A C atom (bonded to 3 H and N; C-N 1.50 Å) of intact adsorbed Hf(NEtMe)4 on dried non-crystalline SiO2 with strained, surface-exposed Si and free OH at an areal density of 1.4 nm⁻² (at a coverage of 0.69/nm²) was studied in r2SCAN+rVV10 (remark: one small patch, and a learned potential made the glass; the surface is metastable, as it has a lower form; at best metastable, as a reacted form is lower), where its bond length C-H equals 1.09 Å and its height above the adsorbate-free surface's top heavy atom equals 1.1 Å.